At the rev-vdW-DF2 on r2SCAN+rVV10 geometries level, the reaction Si-O + HBr → Si-Br + H-O of one molecule with one Si-O bond in H-free a-SiO_xC_y with 9 at.% C (cell composition Si42C10O64) (attack on Si bonded to 4 O, cleaving one 1.67 Å bond to O that bridges 2 Si at 133°, site chosen for low product energy) (remark: not checked against measurements; the glass is a bond-switching model) shows a pre-reaction complex (PRC) formation energy from the free gas molecule and the empty glass host of -0.50 eV.